First-principles data

crystal, system, method, remark, result
amorphous SiCN:H dielectric whose H atomic fraction is 39% (represented by Si36N22C28H54), "reaction Si-H + H2 → Si-H + H2 of one molecule with one Si-H bond, at one 1.48 Å bond picked for a low transition state, with the attacked Si bonded to 1 H and 3 C, and the leaving H to 1 Si, with the molecule beside it, before it reacts", r²SCAN+rVV10, the glass is a bond-switching model, interatomic distance from the attacked Si center to the leaving-group H 1.47 Å; distance between the attacked Si and the attacking H of the molecule 3.66 Å; H–H separation between the attacking and transferring atoms of the molecule 0.74 Å; internuclear distance r between the leaving and transferred H atoms 1.91 Å
a-Si:H with 10 at.% H (H12Si108 model), "reaction Si-H + H2O → Si-OH + H2 of one molecule with one Si-H bond, at one 1.5 Å bond picked for a low product, with the attacked Si bonded to 1 H and 3 Si, and the leaving H to 1 Si, with the molecule beside it, before it reacts", r²SCAN+rVV10, a learned potential made the glass, "interatomic distance from the attacked Si center to the leaving-group H 1.49 Å; distance between the attacked Si and the O of the molecule 3.88 Å; O–H distance (O from the molecule, H the transferred atom) 0.97 Å; internuclear distance r between the leaving and transferred H atoms 2.46 Å"
hydrogenated amorphous silicon carbide (SiC:H) with 42% H (modelled as Si40C44H60), "reaction Si-H + H2 → Si-H + H2 of one molecule with one Si-H bond, at one 1.48 Å bond picked as typical, with the attacked Si bonded to H at 1.48, C at 1.84, C at 1.88 and C at 1.95 Å, and the leaving H to 1 Si, with the molecule beside it, before it reacts", r²SCAN+rVV10, the glass is a bond-switching model, interatomic distance from the attacked Si center to the leaving-group H 1.48 Å; distance between the attacked Si and the attacking H of the molecule 3.78 Å; H–H separation between the attacking and transferring atoms of the molecule 0.75 Å; internuclear distance r between the leaving and transferred H atoms 2.47 Å
"SiN:H (amorphous, H content 20 at.%, model Si44N62H26)", "reaction Si-H + HBr → Si-Br + H2 of one molecule with one Si-H bond, at one 1.48 Å bond picked for a low transition state, with the attacked Si bonded to H at 1.48, N at 1.72, N at 1.73 and N at 1.75 Å, and the leaving H to 1 Si, with the molecule beside it, before it reacts", r²SCAN+rVV10, the glass is a bond-switching model, "interatomic distance from the attacked Si center to the leaving-group H 1.48 Å; distance between the attacked Si and the Br of the molecule 4.90 Å; Br–H distance (Br from the molecule, H the transferred atom) 1.48 Å; internuclear distance r between the leaving and transferred H atoms 4.14 Å"
hydrogenated amorphous silicon carbonitride (SiCN:H) with 21% H (modelled as Si46N32C26H28), "reaction Si-H + NH3 → Si-NH2 + H2 of one molecule with one Si-H bond, at one 1.47 Å bond picked as typical, with the attacked Si bonded to 1 H, 2 N and 1 C, and the leaving H to 1 Si, with the molecule beside it, before it reacts", r²SCAN+rVV10, the glass is a bond-switching model, "interatomic distance from the attacked Si center to the leaving-group H 1.45 Å; distance between the attacked Si and the N of the molecule 3.20 Å; N–H distance (N from the molecule, H the transferred atom) 1.01 Å; internuclear distance r between the leaving and transferred H atoms 1.66 Å"